At the PBE level, Ge5Si9 [R3m] (-0.75% uniaxial strain along [0001]) shows a volume of 21.4 Å³ per atom. According to PBEsol, CrTaC2 [R-3m] (spins antiparallel between neighbouring (0001) planes) has a volume of 9.7 Å³ per atom.